| crystal | system | theory | remark | bond strength (BDE, 0 K) [eV] |
|---|---|---|---|---|
| the gas-phase dissociation Se(NH2)(NHtBu) → Se(NHtBu) + NH2 | - | r²SCAN-D4//ωB97X-D3(BJ) | not checked against measurements | 2.03 |
| gas-phase dissociation Nb(O)HEt2 → Nb(O)Et2 + H | - | r²SCAN-D4//ωB97X-D3(BJ) | not checked against measurements | 2.97 |
| gas-phase dissociation CrO2(OEt)2 → CrO(OEt)2 + O | - | B2GP-PLYP-D3(BJ)//ωB97X-D3(BJ) | not checked against measurements; the double hybrid and the other functionals disagree; spin-contaminated | 6.47 |
| gas-phase dissociation GaMe2(hmds) → GaMe(hmds) + CH3 | hmds: bis(trimethylsilyl)amido | B2GP-PLYP-D3(BJ)//ωB97X-D3(BJ) | not checked against measurements | 3.18 |
| gas-phase dissociation Cr(C2Me2)(CO)4 → Cr(CO)4 + MeC≡CMe | C2Me2: 2-butyne | ωB97M-V//ωB97X-D3(BJ) | not checked against measurements | 1.93 |
| gas-phase dissociation TeH(NEt2) → Te(NEt2) + H | - | ωB97M-V//ωB97X-D3(BJ) | not checked against measurements | 2.49 |
| gas-phase dissociation MgCp(iPr) → Mg(iPr) + Cp | - | ωB97M-V//ωB97X-D3(BJ) | not checked against measurements | 3.59 |
| the gas-phase dissociation Pt(CO)3(py) → Pt(CO)3 + pyridine | py: pyridine | PBE0-D3(BJ)//ωB97X-D3(BJ) | not checked against measurements | 0.35 |
| gas-phase dissociation SnH2(NMe2)2 → SnH(NMe2)2 + H | - | CCSD(T)//ωB97X-D3(BJ) | not checked against measurements | 2.99 |
| gas-phase dissociation PdCl2(tmeda) → PdCl(tmeda) + Cl | tmeda: tetramethylethylenediamine | B2GP-PLYP-D3(BJ)//ωB97X-D3(BJ) | not checked against measurements | 3.38 |
| gas-phase dissociation MgPhCl → MgPh + Cl | - | B2GP-PLYP-D3(BJ)//ωB97X-D3(BJ) | not checked against measurements | 4.76 |
| gas-phase dissociation ScCl3(PMe3) → ScCl2(PMe3) + Cl | - | r²SCAN-D4//ωB97X-D3(BJ) | not checked against measurements | 5.49 |
| the gas-phase dissociation LaH(OiPr)2 → La(OiPr)2 + H | - | r²SCAN-D4//ωB97X-D3(BJ) | not checked against measurements | 2.66 |
| gas-phase dissociation Se(NEt2)(OH) → Se(NEt2) + OH | - | CCSD(T)//ωB97X-D3(BJ) | not checked against measurements | 2.61 |
| the gas-phase dissociation LaH(iPr)2 → LaH(iPr) + iPr | - | PBE0-D3(BJ)//ωB97X-D3(BJ) | not checked against measurements | 2.41 |
| gas-phase dissociation YCl2(OtBu) → YCl2 + OtBu | - | ωB97M-V//ωB97X-D3(BJ) | not checked against measurements | 5.19 |
| gas-phase dissociation GeMe2(iPr) → GeMe(iPr) + CH3 | - | CCSD(T)//ωB97X-D3(BJ) | not checked against measurements | 2.11 |
| gas-phase dissociation VCpF → VCp + F | - | B2GP-PLYP-D3(BJ)//ωB97X-D3(BJ) | not checked against measurements | 6.63 |
| the gas-phase dissociation NbF5(thf) → NbF4(thf) + F | thf: tetrahydrofuran | r²SCAN-D4//ωB97X-D3(BJ) | not checked against measurements | 5.69 |
| gas-phase dissociation MnCp(CO)(N2) → MnCp(N2) + CO | - | PBE0-D3(BJ)//ωB97X-D3(BJ) | not checked against measurements; a ground state's spin is unsure | 1.04 |
| gas-phase dissociation SiF3(NEt2) → SiF3 + NEt2 | - | CCSD(T)//ωB97X-D3(BJ) | not checked against measurements | 4.58 |
| gas-phase dissociation SiMe3(hfac) → SiMe3 + hfac | hfac: hexafluoroacetylacetonato | ωB97M-V//ωB97X-D3(BJ) | not checked against measurements | 4.71 |
| gas-phase dissociation ZrPh(OMe)3 → ZrPh(OMe)2 + OCH3 | - | PBE0-D3(BJ)//ωB97X-D3(BJ) | not checked against measurements | 4.87 |
| the gas-phase dissociation CoCl2(thf) → CoCl(thf) + Cl | thf: tetrahydrofuran | B2GP-PLYP-D3(BJ)//ωB97X-D3(BJ) | not checked against measurements; spin-contaminated | 3.68 |